Calculated properties

[rev-vdW-DF2//r2SCAN+rVV10] bare Cu(111) surface, reaction Hf(NMe2)4 → Hf(NMe2)3* + NMe2* (Hf(NMe2)4 = tetrakis(dimethylamido)hafnium) at a full inhibitor layer of isopropanol (bound by iPrOH → C3H7O* + ½ H2; 3.4 per nm²), less one molecule per cell,, 1.48 nm² cell (remark: not checked against measurements; an unconfirmed saddle; the inhibitors move aside, over an unknown barrier): TS energy relative to separated reactants = 0.71 eV, activation energy E_a referenced to the adsorbed state = 1.48 eV
[optB88-vdW//r2SCAN+rVV10] bare Ru(0001) surface, reaction [C4H6O2]H* + RuO4 → [C4H6O2]ORuO2(OH)* at a full inhibitor layer of butanoic acid (bound by nPrCOOH → C4H7O2* + ½ H2; 6.3 per nm²), 1.57 nm² cell (remark: not checked against measurements; an unconfirmed saddle): TS energy relative to separated reactants = 0.54 eV
[ωB97M-V//r2SCAN+rVV10] fluorine-functionalized amorphous HfO₂ at a coverage of 6.7 F/nm², reaction [C2H6N]* + MoO2Cl2 → Cl* + [C2H6N]MoO2Cl at a full inhibitor layer of (dimethylamino)trimethylsilane (bound by SiMe3(NMe2) + F* → C2H6N* + SiC3H9F; 2.5 per nm²), 1.19 nm² cell (remark: not checked against measurements; from a constrained structure, not a true saddle; one patch of a glass that a learned potential made; the slab has a lower form): TS energy relative to separated reactants = -0.15 eV, activation energy E_a referenced to the adsorbed state = 1.14 eV
[rev-vdW-DF2//r2SCAN+rVV10] clean TiN(100), reaction MoCl5 → MoCl4* + Cl* at a full inhibitor layer of methanesulfonic acid (bound by MeSO3H → CH3SO3* + ½ H2; 5.6 per nm²), 1.78 nm² cell (remark: not checked against measurements; from a constrained structure, not a true saddle): TS energy relative to separated reactants = 3.72 eV, shift of the transition-state energy by the inhibitor, inhibited less uninhibited surface, each at its best site = 8.55 eV
[r2SCAN+rVV10] bare W(110) surface, reaction Hf(MeCp)2Me2 → C14H19Hf* + H* (by C-H scission; Hf(MeCp)2Me2 = dimethylbis(methylcyclopentadienyl)hafnium) at a full inhibitor layer of aniline (bound by aniline → C6H6N* + ½ H2; 2.7 per nm²), 1.48 nm² cell (remark: not checked against measurements): TS energy relative to separated reactants = 0.49 eV, activation energy E_a referenced to the adsorbed state = 1.37 eV, shift of the transition-state energy by the inhibitor, inhibited less uninhibited surface, each at its best site = 3.08 eV, ΔE_r for forming the adsorbed products from the non-interacting reactants = -0.39 eV
[rev-vdW-DF2//r2SCAN+rVV10] a-SiO₂ with a surface OH coverage of 4.1 per nm², reaction O-H* + RuCpEt(CO)2 → O-Ru(C5H5)(CO)2* + C2H6 (RuCpEt(CO)2 = dicarbonyl(cyclopentadienyl)(ethyl)ruthenium) at a full inhibitor layer of acetic acid (bound by AcOH + OH* → C2H3O2* + H2O; 3.4 per nm²), less one molecule per cell,, 1.45 nm² cell (remark: not checked against measurements; one patch of a glass that a learned potential made; the slab has a lower form): TS energy relative to separated reactants = 0.95 eV, activation energy E_a referenced to the adsorbed state = 1.56 eV, shift of the transition-state energy by the inhibitor, inhibited less uninhibited surface, each at its best site = 0.80 eV, ΔE_r for forming the adsorbed products from the non-interacting reactants = -0.64 eV, reaction energy to the fully separated products, referenced to the separated reactants = -0.37 eV